With GGA-PBE, we obtain for hexagonal Ni₂P a heat of formation of -0.49 eV/atom. Experiment gives it a formation enthalpy of -44 kcal/mol (298 K).
Calculations on FeF₄ [Cmcm] with r²SCAN+U yield a heat of formation of -2.03 eV/atom.
Calculations on MnCrWO₆ [P4₂nm] with r²SCAN+U yield a heat of formation of -2.19 eV/atom.
With GGA-PBE, we obtain for CaMnP₂ [I4̄2d] a heat of formation of -0.49 eV/atom.
With r²SCAN, we obtain for CoVO₃ [P1̄] a heat of formation of -2.05 eV/atom.
With GGA-PBE, we obtain for Zr₃Pt₄Si₄ [Immm] a heat of formation of -1.03 eV/atom.
With r²SCAN, we obtain for TiMoGa [P6₃/mmc] (NM calculation) a heat of formation of -0.39 eV/atom.
Calculations on NaLiS [P4/nmm] with HSEsol yield a heat of formation of -1.34 eV/atom.